Formula	Symmetry	Case	Functional	Remark	Result
4H-CSi	P6_3mc	vacancy-Ga pair (Va_Si–Ga_Si), at two h-type Si lattice sites, spin moment 2 μB in the -1 charge state and 3 μB in the -2 charge state	r2SCAN	the same atoms are lower as another defect; the spin is unsure; may be a broken-symmetry spin state; the pair isn't bound at some charges; such values missed their lab check	photoluminescence linewidth at 0 K for recombination of a conduction-band electron with the defect in charge state -1 0.31 eV; emission linewidth at 0 K for hole capture by the -2 charge state 0.31 eV
monoclinic Ga2O3	-	vacancy-Be pair (Va_Ga–Be_Ga), charge -1, spin 1/2, on the Ga site with 4 O at a mean 1.84 Å and the Ga site with 6 O at a mean 2.00 Å, about C1 symmetry, nucleus: Ga with 4 O at 1.81 to 1.85 Å, 4.07 Å from the atom with the most spin	PBEsol on HSE06 geometries	this charge is never the stable one; the ground state is unsure; the isotropic part lacks core polarization	A_iso(⁶⁹Ga) 8.16 MHz; Ga-69 dipolar hyperfine constant A_dip (A∥ = A_iso + 2A_dip) 1.16 MHz
the reaction Mo((CH3)3CN)2(N(CH3)2)2* → Mo((CH3)3CN)(N(CH3)2)2* + (CH3)3CN* on Mo(321) precovered with 5.4 Al per nm²	-	1.67 nm² cell	optB88-vdW//rev-vdW-DF2	the same calculation in rev-vdW-DF2 missed its lab check on clean surfaces' barriers	energy barrier for the surface reaction from the adsorbed initial state 0.17 eV; apparent activation barrier, referenced to the gas-phase reactant -2.86 eV
a-In–Ga–Zn–O with cation ratio In:Ga:Zn = 4:1:1	-	O atom (of a hydroxyl; neighbours Ga at 1.93 Å (which has 5 O), In at 2.25 Å (6 O); H at 0.971 Å; 0.97 Å from the defect) at interstitial H (charge +1; as a hydroxyl; nearest metals Ga at 2.3 Å, Ga at 2.6 Å, In at 2.7 Å, Zn at 3.2 Å and In at 3.2 Å)	r2SCAN	not checked against measurements; a learned potential made the glass; without the cell's charged background, about 0.2 eV higher per unit of positive charge; with the core hole its sign may differ	O 1s binding energy shift in the initial-state approximation, relative to the O mean in the pristine film 0.62 eV; initial-state oxygen 1s core-electron binding energy minus that of the same atom without the defect 0.79 eV